Computed values

tetragonal PdFeB<sub>2</sub> [I-4m2, No. 119] by MACE-MPA-0 (machine-learned potential) (remark: without LO-TO splitting) -> maximum zone-center phonon frequency (no LO-TO splitting) 580 1/cm
tetragonal ordered Mg<sub>0.5</sub>Hg<sub>0.5</sub>I<sub>2</sub> [P-4m2, No. 115], under biaxial strain of +0.75% in the (001) plane by CHGNet 0.3.0+D3(BJ) (machine-learned potential) (remark: without LO-TO splitting) -> maximum zone-center phonon frequency (no LO-TO splitting) 272 1/cm
alpha-PbO2-type TiO<sub>2</sub>, +1.6% axial strain in the [001] direction by DFT-LDA (remark: without LO-TO splitting) -> maximum zone-center phonon frequency (no LO-TO splitting) 831 1/cm; vs lab value: unstrained TiO2 (rutile, P42/mnm): highest zone-centre phonon 826 cm⁻¹ (Raman-active B2g mode)
trigonal CrWNbN<sub>3</sub> [P3m1, No. 156] by MACE-MPA-0 (machine-learned potential) (remark: not the ground state; without LO-TO splitting) -> maximum zone-center phonon frequency (no LO-TO splitting) 572 1/cm
Ca2HfZrO6 [P4/mmm] by DFT (PBEsol) (remark: without LO-TO splitting) -> maximum zone-center phonon frequency (no LO-TO splitting) 832 1/cm
tetragonal Ge<sub>2</sub>CO<sub>2</sub> [I-4m2, No. 119], under biaxial strain of -2.4% in the (001) plane by PBE+D3(BJ) (remark: without LO-TO splitting) -> maximum zone-center phonon frequency (no LO-TO splitting) 812 1/cm
trigonal AlCuRu [P3m1, No. 156], pressurized to 9 GPa by MACE-MPA-0 (machine-learned potential) (remark: without LO-TO splitting) -> maximum zone-center phonon frequency (no LO-TO splitting) 328 1/cm
tetragonal AlRu<sub>2</sub>Ti [P4/mmm, No. 123], +1% axial strain in the [001] direction by DFT (PBE) (remark: without LO-TO splitting) -> maximum zone-center phonon frequency (no LO-TO splitting) 346 1/cm
trigonal CdSiCS [P3m1, No. 156] by DFT (PBE) (remark: without LO-TO splitting) -> maximum zone-center phonon frequency (no LO-TO splitting) 616 1/cm
tetragonal ordered Ga<sub>0.5</sub>Al<sub>0.5</sub>P [P-4m2, No. 115], under biaxial strain of +1.5% in the (001) plane by MACE-MPA-0 (machine-learned potential) (remark: without LO-TO splitting) -> maximum zone-center phonon frequency (no LO-TO splitting) 426 1/cm
tetragonal ordered Sn<sub>0.25</sub>Ge<sub>0.25</sub>Si<sub>0.5</sub>N [I-4, No. 82] by MACE-MPA-0 (machine-learned potential) (remark: doubtful: it relaxed to a cell whose proportions differ from the given one's by over 8%; without LO-TO splitting) -> maximum zone-center phonon frequency (no LO-TO splitting) 890 1/cm
trigonal Zn<sub>6</sub>SeS<sub>2</sub>Te<sub>3</sub> [P31m, No. 157], under biaxial strain of -1.6% in the (0001) plane by Stillinger-Weber (force field) (remark: without LO-TO splitting) -> maximum zone-center phonon frequency (no LO-TO splitting) 423 1/cm
rock-salt PbSe [Fm-3m, No. 225], under biaxial strain of -0.8% in the (001) plane by PET-OMat-S (machine-learned potential) (remark: without LO-TO splitting) -> maximum zone-center phonon frequency (no LO-TO splitting) 41 1/cm; vs lab value: unstrained PbSe (Fm-3m): zone-centre TO phonon 5.4 meV (far-infrared reflection)
tetragonal PtBe<sub>12</sub> [I4/mmm, No. 139], +2.25% axial strain in the [001] direction by DFT (PBE) (remark: without LO-TO splitting) -> maximum zone-center phonon frequency (no LO-TO splitting) 810 1/cm
cubic ordered Mg<sub>0.75</sub>Zn<sub>0.25</sub>Se [Pm-3m, No. 221] by PET-OMat-S (machine-learned potential) (remark: without LO-TO splitting) -> maximum zone-center phonon frequency (no LO-TO splitting) 212 1/cm
tetragonal ordered Cd<sub>0.25</sub>Zn<sub>0.25</sub>Hg<sub>0.5</sub>Te [P-42m, No. 111], +3% axial strain in the [001] direction by DFT (PBEsol) (remark: without LO-TO splitting) -> maximum zone-center phonon frequency (no LO-TO splitting) 168 1/cm